formula & space group & functional & cohesive energy E_coh from ACFDT-RPA [eV/atom] & experimental value \\
\hline
tetragonal Zr8C4O & #115 & the RPA on formation and cohesion (on r²SCAN's orbitals) & 7.09 & - \\
orthorhombic NaSn3Te4 & #65 & the RPA on formation and cohesion (on r²SCAN's orbitals) & 2.90 & - \\
NaCl-type ScAs & - & the RPA on formation and cohesion (on r²SCAN's orbitals) & 4.85 & cohesive energy = 945 kJ/mol (heats of formation) \\
tetragonal CaMn2F6 & #136 & the RPA on formation and cohesion (on r²SCAN's orbitals) & 4.51 & - \\
tetragonal Pd7SnP2 & #139 & the RPA on formation and cohesion (on r²SCAN's orbitals) & 4.01 & - \\
orthorhombic MnCuAs & #62 & the RPA on formation and cohesion (on r²SCAN's orbitals) & 3.11 & - \\
Ti2InN & P63/mmc & the RPA on formation and cohesion (on r²SCAN's orbitals) & 5.20 & - \\
orthorhombic ordered Zr0.25Ti0.75N & #65 & the RPA on formation and cohesion (on r²SCAN's orbitals) & 6.60 & - \\
Fe6CoSi & P4/mmm & the RPA on formation and cohesion (on r²SCAN's orbitals) & 4.33 & - \\
monoclinic HfZr2C2 & #15 & the RPA on formation and cohesion (on r²SCAN's orbitals) & 7.33 & - \\
gamma-TiAl & P4/mmm & the RPA on formation and cohesion (on r²SCAN's orbitals) & 4.32 & TiAl (L1_0, P4/mmm): cohesive energy = 4.51 eV per atom \\